First-principles data

crystal & case & functional & remark & result \\
\hline
α-quartz SiO2(0001) with 9.7 geminal silanols per nm² & C atom (in a molecule with no bond to the surface; bonded to 3 H and N; one of 2 alike) of intact adsorbed HNMe2, coverage 0.70 per nm² & PBEsol ΔSCF on r2SCAN+rVV10 geometries & not checked against measurements & core-level C 1s binding-energy shift (relative to C bonded to 3 H and N in gaseous HNMe2) 0.87 eV \\
hydroxylated (0001) surface of α-Al$_{2}$O$_{3}$ with a bridging OH density of 15.3 nm⁻² & C atom (in a molecule with no bond to the surface; bonded to 3 H and C) of intact adsorbed EtOH, areal coverage of 0.73 per square nanometer & HSE06 ΔSCF on r2SCAN+rVV10 geometries & not checked against measurements & core-level C 1s binding-energy shift (relative to C bonded to 3 H and C in gaseous EtOH) -0.97 eV \\
bare rutile TiO2(110) & C atom (in C6H18HfN3; bonded to 3 H and N; one of 6 alike) of the adsorbed product of the step Hf(NMe2)4 → Hf(NMe2)3* + NMe2*, coverage 0.87 per nm² & HSE06 ΔSCF on r2SCAN+rVV10 geometries & not checked against measurements; the product may have lower forms & C 1s binding energy shift relative to C bonded to 3 H and one N in gas-phase TDMAH -0.09 eV \\
pristine Ru(0001) & C atom (in C6H7; bonded to 3 C, and to Ru of the surface) of reacted Pt(MeCp)Me3 (split into C2H6Pt (on Ru), C6H7 (on Ru) and CH3 (on Ru)), areal coverage of 0.99 per square nanometer & RPBE ΔSCF on r2SCAN+rVV10 geometries & not checked against measurements; other products may be lower & core-level C 1s binding-energy shift (relative to C bonded to 3 C and Pt in gaseous Pt(MeCp)Me3, after adding the adsorbate-free surface's work function) -1.38 eV \\
pristine Mo(110) & C atom (bonded to 2 H and C, and to 3 Mo of the surface) of intact adsorbed C2H4, areal coverage of 0.89 per square nanometer & RPBE ΔSCF on r2SCAN+rVV10 geometries & not checked against measurements; at best metastable, as a reacted form is lower & ΔBE(C 1s) vs. C bonded to 2 H and C in C$_{2}$H$_{4}$(g) after adding Φ of the adsorbate-free surface -1.98 eV \\
amorphous HfO$_{2}$ with 6.7 OH groups/nm² & C atom (bonded to 3 H and Al; C-Al 1.95 Å) of intact adsorbed AlMe2Cl, areal coverage of 0.84 per square nanometer & HSE06 ΔSCF on r2SCAN+rVV10 geometries & not checked against measurements; one small patch, and a learned potential made the glass & C 1s core-level shift (CLS) referenced to C coordinated by 3 H and Al in the free AlMe2Cl molecule -2.45 eV \\
bare (100) face of TiN & C atom (bonded to 2 N, and to Ti of the surface) of intact adsorbed 1,3-dimethylimidazol-2-ylidene, areal coverage of 0.86 per square nanometer & RPBE ΔSCF on r2SCAN+rVV10 geometries & not checked against measurements; the hole is probably overscreened in this small cell & core-level C 1s binding-energy shift (relative to C bonded to 2 N in gaseous IMe, after adding the adsorbate-free surface's work function) -1.65 eV \\
hydroxylated monoclinic ZrO2(-111), with 4.5 bridging OH per nm² & C atom (bonded to H, O and 2 C) of intact adsorbed iPrOH, coverage 0.75 per nm² & HSE06 ΔSCF on r2SCAN+rVV10 geometries & not checked against measurements; a bond of the surface opens & core-level C 1s binding-energy shift (relative to C bonded to H, O and 2 C in gaseous iPrOH) -0.87 eV \\
La$_{2}$O$_{3}$(0001) (hexagonal phase, clean surface) & C atom (in C2H6N; bonded to 3 H and N, and to La of the surface; C-N 1.47 Å, C-surface La 3.06 Å) of the adsorbed product of the step Hf(NMe2)4 → Hf(NMe2)3* + NMe2*, areal coverage of 0.83 per square nanometer & HSE06 ΔSCF on r2SCAN+rVV10 geometries & not checked against measurements; the product may have lower forms; a little less sure, as it converged slowly & C 1s binding energy shift relative to C bonded to 3 H and one N in gas-phase TDMAH -1.13 eV \\
Ir(111) surface with a 1/4 ML (2×2) oxygen overlayer in fcc hollow sites & C atom (bonded to 3 H and N; C-N 1.46 Å) of intact adsorbed SiMe3(NMe2), areal coverage of 0.98 per square nanometer & PBEsol ΔSCF on r2SCAN+rVV10 geometries & not checked against measurements; at best metastable, as a reacted form is lower & C 1s core-electron binding energy shift (ΔCEBE) from C with 3 H and one N as bonded neighbours in an isolated DMATMS molecule, adsorbate-free work function added -0.12 eV \\
Si(100)-(2×1):H with H–Si–Si–H dimers & C atom (in CO; bonded to O, and to 2 Si of the surface) of reacted CO (inserted into a surface Si-Si bond), areal coverage of 0.85 per square nanometer & r2SCAN ΔSCF on r2SCAN+rVV10 geometries & not checked against measurements; other products may be lower; less sure, as electrons probably drifted into a level that the hole pulls down & ΔBE(C 1s) vs. C bonded to O in CO(g) -6.14 eV; C 1s core-level shift minus its initial-state part, relative to C bonded to O in gas-phase CO -5.59 eV \\